DFT results

Q: What does r2SCAN give for hcp cobalt metal in P6_3/mmc, hexagonal (uniaxial [1-100] strain of +1%) (remark: doubtful: the result may have an error that comes from the set-up or the analysis)?
A: The lowest ω_opt(Γ) (< 0 if imaginary) is -274.2 cm^-1.

Q: What does PET-OMat-S (machine-learned potential) give for La2ZrTaGe2 in Immm?
A: The lowest ω_opt(Γ) (< 0 if imaginary) is 71.48 cm^-1.

Q: What does r2SCAN give for C40 vanadium disilicide (uniaxial ε_[11-20] = +2.4%, ε⊥ = 0)?
A: The lowest ω_opt(Γ) (< 0 if imaginary) is 157.9 cm^-1.

Task: estimate the HSE06 result for LuRuSn in P4/nmm.
Answer: lowest ω_opt(Γ) (< 0 if imaginary) 79.67 cm^-1

Q: What does r2SCAN give for TaAl in Cmcm, orthorhombic?
A: The lowest ω_opt(Γ) (< 0 if imaginary) is 61.45 cm^-1.

Q: What does r2SCAN give for YZn3Co2 in Cmmm?
A: The lowest ω_opt(Γ) (< 0 if imaginary) is 28.08 cm^-1.

Q: What does SevenNet-l3i5 (machine-learned potential) give for La2Ni3Sn in P-6m2, hexagonal?
A: The lowest ω_opt(Γ) (< 0 if imaginary) is 61.13 cm^-1.

Task: estimate the PBEsol result for Ta2HfW3 in Cmmm, orthorhombic.
Answer: lowest ω_opt(Γ) (< 0 if imaginary) 50.01 cm^-1, λ 0.849 and mean free path of electrons at 300 K 5.830 nm

Task: estimate the HSE06 result for Hf2AgCu in P4mm, tetragonal.
Answer: lowest ω_opt(Γ) (< 0 if imaginary) 115.3 cm^-1

Q: What does PBEsol give for CrGeS2 in R-3m (on the lattice of CrSnS2)?
A: The lowest ω_opt(Γ) (< 0 if imaginary) is -75.28 cm^-1.

Q: What does r2SCAN give for ZrO2 in P42/nmc (-1% uniaxial strain along [001])?
A: The lowest ω_opt(Γ) (< 0 if imaginary) is 110.2 cm^-1, the isotropic average of the lattice thermal conductivity tensor at 300 K is 6.042 W m⁻¹ K⁻¹, the κL perpendicular to c at 300 K is 6.735 W m⁻¹ K⁻¹, the c-axis κ_lat at 300 K is 4.655 W m⁻¹ K⁻¹ and the mean κ_lat of the monoisotopic crystal at T = 300 K is 6.065 W m⁻¹ K⁻¹.
In experiments on unstrained ZrO2 (tetragonal, P42/nmc), the thermal conductivity is 2.5 W/(m K) (ceramic, 293 K, Y2O3-stabilised (Y-TZP)) and the thermal conductivity is 3 W/(m K) (ceramic, yttria-stabilised (Y-TZP)).

Task: estimate the r2SCAN result for Ti3Ni in Pm-3n, cubic.
Answer: lowest ω_opt(Γ) (< 0 if imaginary) 147.0 cm^-1